Calculated properties

Formula, Symmetry, System, Method, Result
monoclinic Sr2Bi2O2Te3, "C2/m, monoclinic", "neutral Te antisite on the Bi site (Te_Bi), periodic cell with 27 atoms", HSE06 hybrid DFT, theoretical largest energy gap near the Fermi level 0.691 eV; theoretical highest occupied to lowest unoccupied eigenvalue gap 0.000 eV
calcite CaCO3, "R-3c, rhombohedral", "P-on-O substitution (P_O), substituted fraction x = 1/24", HSE06 hybrid DFT, theoretical largest energy gap near the Fermi level 2.550 eV; theoretical highest occupied to lowest unoccupied eigenvalue gap 2.260 eV; net magnetic moment of the simulation cell (spin only) 1 μB; largest local magnetic moment (spin contribution) 0.235 μB
Y2VO5, C2/c, "S substituting for O (site 2 of 5), 1 in 20", HISS, theoretical largest energy gap near the Fermi level 3.756 eV; theoretical highest occupied to lowest unoccupied eigenvalue gap 3.756 eV; net magnetic moment of the simulation cell (spin only) 4 μB; largest local magnetic moment (spin contribution) 0.781 μB
orthorhombic Ta2NbVO10 (tantalum niobium vanadium oxide), "Amm2, orthorhombic", "neutral missing O atom (Va_O) (site 4 of 6), periodic cell with 28 atoms", HSE06 hybrid DFT, theoretical largest energy gap near the Fermi level 2.483 eV; theoretical highest occupied to lowest unoccupied eigenvalue gap 2.483 eV; net magnetic moment of the simulation cell (spin only) 2 μB; largest local magnetic moment (spin contribution) 0.780 μB